Calculated properties

amorphous Co40B34Fe26 by r2SCAN meta-GGA (remark: a learned potential made the glass) → Young's modulus (Y) 181.768 GPa
CuScO2(11-20)/AlInP2(001) [zincblende (100)] junction by r2SCAN+rVV10 → ideal work of separation (W_sep) 1.88 J/m², shortest interatomic distance across the interface 1.73 Å, dipole potential step across the interface -1.80 eV
C6H4Cu2N4S2 (P21/c) by HSE06 + spin-orbit coupling → undoped conductivity σ divided by scattering time τ at 900 K 3.5e-05 ×10¹⁸ per Ω m s
Bi2Se3/InSe van der Waals heterostructure by r2SCAN+rVV10 → interlayer dipole step 0.008 eV
Cu1 La2 O6 Zn1 (#148) by r2SCAN meta-GGA → elastic constant C13 116 GPa, elastic constant C14 -1.3 GPa
Na2 O6 Os1 Y1 (#14), 189Os Mössbauer spectrum by r2SCAN meta-GGA → Os quadrupole coupling constant -2.87 mm/s, Os-site Vzz -4.03 ×10²¹ V/m², osmium electric field gradient (EFG) asymmetry parameter 0.49
In3 Mg3 Pt2 Rh1 (#189) by r2SCAN meta-GGA → Pt-site Vzz 7.29 ×10²¹ V/m², platinum electric field gradient (EFG) asymmetry parameter 0.00
Zr2CuGe4 (Cmcm) by r2SCAN + spin-orbit coupling (remark: The undoped crystal's own electrons and holes change the coefficient by 10 μV/K or more up to 10²¹ per cm³ at 300 K, up to 10²¹ at 600 K and up to 10²¹ at 900 K, and the second set's often at heavier doping and lower temperature too. Those values hang on the overlap, and on giving electrons and holes the same relaxation time) → intrinsic Seebeck coefficient along the b axis at 600 K 19 μV K⁻¹
Ag1 Au1 Ba4 O6 (#63), Ba_Au center, growth conditions most conducive to defect formation by r2SCAN with HSE06 band edges (remark: further charges may be stable) → E_f(q = 0, EF = E_VBM) 2.71 eV, E_f(q = -1, EF = E_VBM) 3.77 eV
Cl8 Cs3 Hg1 K3 (#166) by r2SCAN+rVV10 → Hg-site Vzz 1.98 ×10²¹ V/m², mercury electric field gradient (EFG) asymmetry parameter 0.00, modulus of the mercury nuclear quadrupole coupling e²Qq/h 18.5 MHz, frequency of the uppermost Hg NQR line 9.26 MHz
ZnSnO2 (C2/m) by r2SCAN + spin-orbit coupling → thermopower S (undoped, best-conducting direction, 900 K) -969 μV K⁻¹, S (undoped, second-best conducting axis, 900 K) -504 μV K⁻¹, undoped Seebeck coefficient along the third-best conducting direction at 900 K -784 μV K⁻¹
Pt1 Se7 Ta2 (#12), n-type carriers by r2SCAN + spin-orbit coupling (remark: The undoped crystal's own electrons and holes change the coefficient by 10 μV/K or more up to 10²⁰ per cm³ at 300 K, up to 10²¹ at 600 K and up to 10²¹ at 900 K, and the second set's often at heavier doping and lower temperature too. Those values hang on the overlap, and on giving electrons and holes the same relaxation time. r2SCAN can close a real gap) → S (300 K, doping 1e+18 cm⁻³) -7 μV K⁻¹, S (300 K, doping 1e+19 cm⁻³) -7 μV K⁻¹, S (300 K, doping 1e+20 cm⁻³) -4 μV K⁻¹
ordered Mg0.9375Zn0.0625O (#123), hole carriers by HSE06 + spin-orbit coupling → peak τ-scaled power factor σS²/τ at 300 K 12 ×10¹⁰ W/(m K² s), peak τ-scaled power factor σS²/τ at 600 K 23 ×10¹⁰ W/(m K² s), peak τ-scaled power factor σS²/τ at 900 K 29 ×10¹⁰ W/(m K² s)
Au1 C1 Mn2 (#166) by r2SCAN meta-GGA → Au-site Vzz -14.1 ×10²¹ V/m², gold electric field gradient (EFG) asymmetry parameter 0.00
InVO4-III, Vac_O center, Wyckoff position 8f (0, 0.25, 0.05) by HSE06 hybrid DFT → charge-state transition level (2+/1+) referenced to the VBM 2.50 eV, charge-state transition level (2+/1+) under the CBM 2.21 eV
Au2 In3 La3 (#189) by r2SCAN meta-GGA → Au-site Vzz 20.8 ×10²¹ V/m², gold electric field gradient (EFG) asymmetry parameter 0.00